Calculated properties

splitting of surface-bound N₂H₄ into surface-bound NH₂NH and H on the iridium (111) surface already carrying 1.2 ethylcyclopentadienyl ligands per square nanometer, lateral cell area: 1.61 nm² by r2SCAN+rVV10//rev-vdW-DF2 (remark: the same calculation in rev-vdW-DF2 missed its lab check on clean surfaces' barriers; the clean surface's cell may differ in width) => transition-state destabilisation relative to the clean surface, both energies referenced to the gas (positive = less stable) 0.38 eV
decomposition of SiH₃N(CH₃)₂* to SiH₂N(CH₃)₂* + H* over silicon-terminated Mo₃Si(110) with preadsorbed bromine (7.4 atoms/nm²), lateral cell area: 1.35 nm² by RPBE//rev-vdW-DF2 (remark: getting through the layer probably has a higher barrier; it binds differently on the clean surface) => transition-state destabilisation relative to the clean surface, both energies referenced to the gas (positive = less stable) 3.43 eV
dissociation of adsorbed TaI into adsorbed Ta and I on Al-terminated Al₃Ta(110) precovered with 17.2 Al per nm², lateral cell area: 1.4 nm² by optB88-vdW//rev-vdW-DF2 (remark: the same calculation in rev-vdW-DF2 missed its lab check on clean surfaces' barriers; the barrier may be far too high, as the path may not begin at the reactant's lowest pose; the surface itself rearranges; only an estimate, as no saddle converged; the top lies below the separated reactants or products) => transition-state destabilisation relative to the clean surface, both energies referenced to the gas (positive = less stable) -0.39 eV
the reaction SiH4* → SiH3* + H* on Co/Si-terminated CoSi(100) precovered with 3.4 CO per nm², 1.17 nm² cell by r2SCAN+rVV10//rev-vdW-DF2 (remark: the same calculation in rev-vdW-DF2 missed its lab check on clean surfaces' barriers; the slab's lower magnetic state isn't used; the clean surface's value is doubtful) => transition-state destabilisation relative to the clean surface, both energies referenced to the gas (positive = less stable) -0.09 eV